{"formula": "Ag solute at the Σ5(001) twist GB in bcc Mo", "case": "areal solute density 1.01 atoms/nm²", "xc": "r2SCAN", "remark": "this method missed its lab check", "segregation energy from its most stable site in bulk Mo (negative if bound) (most stable site) [eV]": -0.98}